Calculated properties

near-interface O vacancy in a-Al2O3/β-Ga2O3(-201), β-Ga2O3 side of interface 1, 6.0 Å deep, site bound to 4 Ga atoms
functional: HISS
remark: one site in one model; a metastable level in HSE06; the same calculation in HSE06 missed its lab check
transition level above valence band of β-Ga2O3 (+2/+1): 4.33 eV
transition level above valence band of β-Ga2O3 (+1/0): 3.60 eV